| Crystal | System | Functional | Remark | Result |
|---|---|---|---|---|
| V_O–N complex near the Al2O3/Al0.25Ga0.75N(0001) interface | 0.8 Å inside the a-Al2O3 layer, measured from interface 1 with the Ga-face (0001) of Al0.25Ga0.75N | HISS | one site in one model; a nearby site is lower; a lower state of another sort isn't counted; a lower structure may be missing; not checked against measurements | binding energy (positive if bound) relative to a free N atom (charge +2 before and after) 2.09 eV; binding energy (positive if bound) relative to a free N atom (Fermi level at the VBM of Al0.25Ga0.75N) 2.71 eV; binding energy (positive if bound) relative to a free N atom (Fermi level at mid-gap of Al0.25Ga0.75N) 4.06 eV |
| regular Si-Si bond plus added nitrogen in the near-interface region of SiO2-covered Si(001) (model 2) | z = 1.9 Å into Si, with z = 0 at interface 1 | HSE06 | one site in one model; the defect moves or rebonds away from this site; not checked against measurements | binding energy (positive if bound) relative to a free N atom (charge +1 before and after) 7.94 eV; binding energy (positive if bound) relative to a free N atom (Fermi level at the VBM of Si) 6.60 eV; binding energy (positive if bound) relative to a free N atom (Fermi level at mid-gap of Si) 6.04 eV |